DFT results

Q: What does r²SCAN on HSE06 geometries give for hafnium-site aluminum neighboring hafnium-site tungsten in monoclinic hafnium oxide (charge -1, spin 1, about C1 symmetry, nucleus: O with 1 W at 2.14 Å and 3 Hf at 2.15 to 2.26 Å, 2.14 Å from the atom with the most spin)?
A: The ¹⁷O quadrupole coupling constant is -1.85 MHz and the Voronoi spin population of the atom is 0.069 electrons.

Q: What does r²SCAN on HSE06 geometries give for zirconium-site titanium neighboring zirconium-site yttrium in baddeleyite (zirconia) (charge 0, spin 1/2, about C1 symmetry, nucleus: O with 3 Zr at 2.18 to 2.22 Å and 1 O at 2.33 Å, with the most spin) (remark: a lower, rearranged state exists)?
A: The ¹⁷O quadrupole coupling constant is -10.3 MHz and the Voronoi spin population of the atom is 0.647 electrons.

Q: What does r²SCAN on HSE06 geometries give for aluminum-site germanium neighboring aluminum-site germanium in alpha-alumina [#167] (charge -1, spin 1/2, about C1 symmetry, nucleus: O with 2 Al at 1.80 to 1.92 Å and 2 Ge at 1.90 to 2.15 Å, 1.9 Å from the atom with the most spin) (remark: this charge is never the stable one)?
A: The ¹⁷O quadrupole coupling constant is 3.97 MHz and the Voronoi spin population of the atom is 0.058 electrons.